Computed values

| Compound | System | Theory | Remark | Result |
|---|---|---|---|---|
| reaction N$_2$O* → N$_2$* + O* on Ru(0001) precovered with 1.3 hfac per nm² | 1.59 nm² cell, hfac: hexafluoroacetylacetonate | harmonic transition-state theory on rev-vdW-DF2 | this method missed its lab check on clean surfaces' barriers | log10 of the forward rate constant in s⁻¹ (200 °C) 11.3; log10 of the forward rate constant in s⁻¹ (300 °C) 11.6; log10 of the forward rate constant in s⁻¹ (400 °C) 11.7; log10 of the backward rate constant in s⁻¹ (300 °C, per site at unit coverages) -15.2; log10 of the reaction probability per collision from the gas (300 °C, if the layer doesn't block it) 0.0 |
| the reaction MoCp(CO)2(NO)* → MoCp(CO)2* + NO* on Mo(321) precovered with 10.8 H per nm² | 1.67 nm² cell | harmonic transition-state theory on optB88-vdW//rev-vdW-DF2 | the same calculation in rev-vdW-DF2 missed its lab check on clean surfaces' barriers; an adsorbed state may be short-lived; a lower path, on which other bonds change too, may exist; may be too fast, as any rise to the separated fragments isn't counted | log10 of the forward rate constant in s⁻¹ (200 °C) 3.7; log10 of the forward rate constant in s⁻¹ (300 °C) 5.3; log10 of the forward rate constant in s⁻¹ (400 °C) 6.5 |
| dissociation of adsorbed CHC into adsorbed C2 and H on Rh(100) | - | harmonic transition-state theory on r²SCAN+rVV10//rev-vdW-DF2 | the same calculation in rev-vdW-DF2 missed its lab check on barriers | log10 of the forward rate constant in s⁻¹ (200 °C) -1.4; log10 of the forward rate constant in s⁻¹ (300 °C) 1.2; log10 of the forward rate constant in s⁻¹ (400 °C) 3.0; log10 of the backward rate constant in s⁻¹ (300 °C, per site at unit coverages) 6.1 |